First-principles data

With r2SCAN+rVV10, we obtain for Ce-doped m-HfO₂ (P21/c), 6.25 cat% Ce (film constrained in plane to the (001) net of the polar phase, biaxially strained by -2%, own lowest-energy orientation, alloy modeled by one Hf₃₀Ce₂O₆₄ SQS) a mean Bader charge of Ce of 2.40 e, a mean Bader charge of Hf of 2.71 e and a mean Bader charge of O of -1.35 e.
With r2SCAN+rVV10, we obtain for antipolar orthorhombic Pbca ZrO₂ with a cerium cation fraction of 6.25% (film constrained in plane to the (001) net of the polar phase, biaxially strained by -3%, own lowest-energy orientation, alloy modeled by one Zr₃₀Ce₂O₆₄ SQS) a mean Bader charge of Ce of 2.41 e, a mean Bader charge of Zr of 2.69 e and a mean Bader charge of O of -1.33 e.
With r2SCAN+rVV10, we obtain for polar orthorhombic (Pca21) Hf0.5Zr0.5O2 with Ce on 6.25% of the cation sites (clamped to the polar phase's (111) plane at -1% biaxial strain, in its own lowest orientation, one quasi-random Hf15Zr15Ce2O64 cell) a mean Bader charge of Ce of 2.41 e, a mean Bader charge of Hf of 2.73 e, a mean Bader charge of Zr of 2.69 e and a mean Bader charge of O of -1.34 e.